First-principles data

r2SCAN+rVV10 run on O₃ on a c(2×2)-Cl/Cu(100) surface with half a monolayer of Cl in the fourfold hollows, undissociated, 0.99 molecules/nm² (remark: at best metastable, as a reacted form is lower in r2SCAN+rVV10; a bond of the surface opens) finished: shortest bond from adsorbate O to surface Cu = 1.94 Å, largest-magnitude change in O-O bond length on adsorption (signed) = 0.147 Å